HfSi4Ge2C7 (Cm) by r2SCAN => ΔH_mix relative to HfSi6C7 (Imm2) and HfGe6C7 (Imm2) 7.598 meV per atom